Calculations on La$_3$Mg (Pm$\bar{3}$m) with r²SCAN yield a crystallographic density D$_x$ of 5.41 g/cm3, a cohesion energy of 3.41 eV atom⁻¹ and a N(E$_F$) of 1.22 per eV per atom. With r²SCAN, we obtain for δ-lithium aluminate a crystallographic density D$_x$ of 3.53 g/cm3, an energy relative to competing phases of 31 meV atom⁻¹ and a cohesion energy of 5.65 eV atom⁻¹. Measurements on LiAlO2 (I41/amd) find a density of 3.51 g/cm³ (δ). Calculations on LaMn$_2$AsF$_4$ (P3m1) with r²SCAN+U yield a crystallographic density D$_x$ of 4.70 g/cm3 and an energy relative to competing phases of 164 meV atom⁻¹. With GGA-PBEsol, we obtain for NiRh$_2$Ir (I$\bar{4}$m2) a crystallographic density D$_x$ of 14.66 g/cm3 and a N(E$_F$) of 1.51 per eV per atom.